Computed values

Calculations on the (100) surface of CoFe3 (Pmma) (film thickness 5.9 Å) with DFT-PBEsol yield a magnetization M of 2.40 μB per atom.

With optB88-vdW, we obtain for weberite-type AlF7Na2Ni a magnetization M of 0.18 μB per atom. Experiment gives it a saturation moment per atom of 0.0136 μB (spontaneous moment, extrapolated to 0 K, magnetisation).

With r2SCAN+D3(BJ), we obtain for O1-cobalt dioxide (P-3m1) a magnetization M of 0.33 μB per atom.

With PW91, we obtain for the (111) surface of Co (Fm-3m) (16.0 Å film) a magnetization M of 1.63 μB per atom.

Calculations on a film with its surfaces parallel to the (001) planes of Fe2MgO3 (approximately 13 Å thick, with Mn on the outermost Fe sites) with DFT-PBEsol (remark: doubtful) yield a magnetization M of 1.43 μB per atom.

Calculations on BFeNi (Fmmm) with DFT-r2SCAN yield a magnetization M of 0.84 μB per atom.

With DFT-HSE06, we obtain for a sheet of Cr2AsPS8 a magnetization M of 0.50 μB per atom.

With DFT-PBE, we obtain for CoFe3NiPd (Amm2) a magnetization M of 1.77 μB per atom.